Within PBEsol ΔSCF on r2SCAN+rVV10 geometries, a surface Hf atom (bonded to 4 F and 4 O; 2.2 Å below the adsorbate-free surface's top heavy atom) beside intact adsorbed trisilylamine on fluorinated monoclinic HfO2(-111) surface (18.3 F/nm²) (at a coverage of 0.76/nm²) (remark: its lab check passed, but had no case like this; the surface is metastable, as it has a lower form; its calibration, in a metal, may not carry over; a bond of the surface opens; less sure for a transition metal in a compound) is found to have an EB(Hf 4f7/2) (adsorbate-free surface E_vac = 0, calibrated to one experimental line) of 24.22 eV.
Within PBEsol ΔSCF on r2SCAN+rVV10 geometries, a Hf atom (bonded to 4 Cl, and to 2 O of the surface) of intact adsorbed HfCl4 on (101) facet of SiO2 in the α-cristobalite phase capped with 4.9 OCH3 per nm² (at a coverage of 0.61/nm²) (remark: its lab check passed, but had no case like this; its calibration, in a metal, may not carry over; less sure for a transition metal in a compound) is found to have an EB(Hf 4f7/2) (adsorbate-free surface E_vac = 0, calibrated to one experimental line) of 21.59 eV.
A Hf atom (bonded to H and 8 C, and to 4 Ru of the surface) of intact adsorbed HfCp2Me2 on adsorbate-free Ru(0001) (at a coverage of 0.99/nm²) was studied in r2SCAN ΔSCF on r2SCAN+rVV10 geometries (remark: its lab check passed, but had no case like this; partly dissociated, with a bond stretched by over 18%; its calibration, in a metal, may not carry over; less sure for a transition metal in a compound), where its Hf 4f7/2 BE (vs. EF, one-point calibration to experiment) equals 15.38 eV.
Within HSE06 ΔSCF on r2SCAN+rVV10 geometries, a Hf atom (in C8H25HfN4; bonded to 4 N, and to O of the surface) of reacted Hf(NMe2)4 (turned into C8H25HfN4 (with H from the slab, on O)) on OH/H-terminated Si0.5Ge0.5(100) (OH on Si and H on Ge of each dimer, alternating sides along the row) (at a coverage of 0.82/nm²) (remark: its lab check passed, but had no case like this; one random arrangement of the alloy; its calibration, in a metal, may not carry over; other products may be lower; less sure for a transition metal in a compound) is found to have an EB(Hf 4f7/2) (adsorbate-free surface E_vac = 0, calibrated to one experimental line) of 19.79 eV.